{"compound": "one Cd atom on free-standing monolayer 1H-MoTe2 with two Te vacancies, one in each face and as close as they can be", "method": "r2SCAN+rVV10", "remark": "this method missed its lab check; may not be converged", "ETS − E_free atom for penetration through the sheet [eV]": 0.06, "transition-state energy of through-layer migration, bulk cadmium as reference [eV]": 1.38, "energy of the penetration transition state referenced to the adatom on the pristine sheet [eV]": 0.30}
{"compound": "amorphous Al₂O₃ with 7.2 OH/nm²", "system": "reaction O-H* + AlMe3 → O-AlMe2* + CH4 (first ligand exchange), lateral cell area of 1.11 nm²", "method": "HSE06-D3(BJ)//r2SCAN+rVV10", "remark": "r2SCAN+rVV10 missed its lab check on barriers; one patch of a glass that a learned potential made", "surface reaction barrier from the adsorbed reactant, E_act [eV]": 0.42, "energy of the transition state above the separated reactants [eV]": -1.45, "reverse reaction barrier relative to the adsorbed product state [eV]": 2.12}
{"compound": "amorphous In-Ga-O with In:Ga = 2:1", "system": "O atom (bonded to 2 In and 1 Ga; to 3 In and 1 Ga without the defect; 3.21 Å from the defect) at an O vacancy (charge +2; the missing O was bonded to 2 In and 1 Ga; nearest metals Ga at 1.9 Å, In at 2.5 Å, In at 2.8 Å, In at 3.2 Å and In at 3.6 Å)", "method": "LAK on r2SCAN geometries", "remark": "such values missed their lab check; a learned potential made the glass; includes a lasting rearrangement of the glass", "NQCC C_Q for ¹⁷O [MHz]": 4.15}
{"compound": "bare monoclinic HfO2(-111)", "system": "C atom (in C6H18N3Zr; bonded to 3 H and N; one of 6 alike) of the adsorbed product of the step Zr(NMe2)4 → Zr(NMe2)3* + NMe2*, coverage 0.76 per nm²", "method": "r2SCAN ΔSCF on r2SCAN+rVV10 geometries", "remark": "its lab check passed, but had no case like this; the product may have lower forms", "C 1s core ionization energy (relative to the vacuum level of the surface with no adsorbate, calibrated using one experimental peak) [eV]": 290.77}
{"compound": "bare W(110) substrate", "system": "ordered monolayer of the phosphonic acid C6H7O3P (R-PO(OH)2 → RPO3H* + ½ H2, R = phenyl), coverage 4.04 molecules nm⁻², 2 per surface cell", "method": "BEEF-vdW on rev-vdW-DF2 geometries", "remark": "not checked against measurements; a ring has leant over, and binds through its carbons; a proton has passed between the heads, so the equation gives their average form", "energy of reaction per attached molecule starting from the unfunctionalised substrate and the gas (negative if downhill) [eV]": -2.19}
{"compound": "Al(CH₃CH(CH₂)CH₃)2(Me-AMD) adsorbed on the Al/Ru-terminated RuAl(110) surface", "system": "Me-amd: N,N'-dimethylacetamidinate", "method": "detailed balance with unit sticking on optB88-vdW//rev-vdW-DF2", "remark": "the same calculation in rev-vdW-DF2 missed its lab check on binding energies", "log₁₀ of the desorption rate coefficient in s⁻¹ at 200 °C": -6.0, "log₁₀ of the desorption rate coefficient in s⁻¹ at 300 °C": -1.2, "log₁₀ of the desorption rate coefficient in s⁻¹ at 400 °C": 2.3}
{"compound": "Si(110), with one H on each top Si atom", "system": "etch step (*Si)(*SiH)2Si• + HBr(g) → (*Si)(*SiH)2SiBr + H(g) (the dangling bond taking Br from HBr), 1.25 nm² cell", "method": "HSE06-D3(BJ)//r2SCAN+rVV10 with a ωB97M-V cluster correction", "remark": "r2SCAN+rVV10 missed its lab check on barriers; a lower path may exist; no saddle was found; semilocal DFT tends to lower or remove radicals' barriers", "E(TS) − E(adsorbed reactants) [eV]": 0.31}
{"compound": "ordered Hf₀.₅Zr₀.₅O₂", "space_group": "No. 7", "system": "magnesium substituting for hafnium neighboring strontium substituting for hafnium, polar orthorhombic phase, Hf and Zr in alternate (001) planes, charge -1, spin 1/2, about C1 symmetry, nucleus: O with 2 Zr at 2.11 to 2.22 Å, 1 Hf at 2.18 Å, 1 Mg at 2.24 Å and 1 O at 2.40 Å, 3.14 Å from the atom with the most spin", "method": "r2SCAN on HSE06 geometries", "remark": "this charge is never the stable one", "Voronoi spin population of the atom [electrons]": 0.093}
{"compound": "hexagonal AlN (P63mc) with As substituting for 2.78% of the N atoms (1.3×10²¹ cm⁻³)", "system": "periodically repeated neutral dopants, lattice constants fixed at the undoped r2SCAN values, no SOC", "method": "TASK on r2SCAN geometries", "remark": "not checked against measurements", "doped-to-undoped conduction band velocity ratio at the filling level for one electron per dopant, corrected for supercell band folding": 0.93, "conduction-band unfolding weight at the nominal Fermi energy for one electron per impurity [%]": 69, "As contribution to the conduction band at the energy reached by filling it with one electron per dopant [%]": 1.2, "replaced-atom character of the undoped conduction band at the energy corresponding to a filling of one electron per dopant [%]": 1.0}
{"compound": "alpha-quartz silica", "system": "nitrogen substituting for oxygen neighboring lithium in an interstitial position, charge -1, spin 1/2, about C1 symmetry, nucleus: Si with 4 O at 1.66 to 1.74 Å, with the most spin", "method": "DD-PBE0 on HSE06 geometries", "remark": "this charge is never the stable one; the isotropic part lacks core polarization", "²⁹Si isotropic hyperfine coupling constant [MHz]": -986, "²⁹Si dipolar hyperfine coupling T (A∥ = a_iso + 2T) [MHz]": -40.3}
{"compound": "4H-silicon carbide", "space_group": "No. 186", "system": "titanium substituting for silicon neighboring a vacancy on the carbon sublattice, 4H polytype, +2 charge state, C site with 4 Si neighbors at 1.88–1.90 Å and Si site with 4 C neighbors at 1.88–1.89 Å", "method": "r²SCAN", "remark": "the vacancy's electrons may be shared out unevenly", "average Bader charge of 3 Si atoms 2.4 Å from the defect center [e]": 2.16, "average Bader charge of 3 C atoms 2.5 Å from the defect center [e]": -2.44, "Bader partial charge q on one carbon atom lying 2.9 Å from the defect center [e]": -2.68, "average Bader charge of 4 C atoms 3.2 Å from the defect center [e]": -2.69, "average Bader charge of 2 Si atoms 3.2 Å from the defect center [e]": 2.74, "average Bader charge of 2 C atoms 3.8 Å from the defect center [e]": -2.71}
{"compound": "F-43m ZnSe host with lithium incorporated at 3.12% of the zinc lattice positions (6.9×10²⁰ cm⁻³)", "system": "periodically repeated neutral dopants, lattice constants fixed at the undoped r2SCAN values, no SOC", "method": "r²SCAN", "remark": "not checked against measurements", "Fermi energy measured down from the top of the valence band in the dopant-free host with as many holes and a uniform neutralizing background [eV]": 0.143}